First-principles data

## tetragonal Sn₅AuSb₄(100) in I4/mmm, 8.5 Å film
SG4 results
remark: doubtful
density of states N(E) averaged over approximately EF ± 0.2 eV: 0.454 states/eV per atom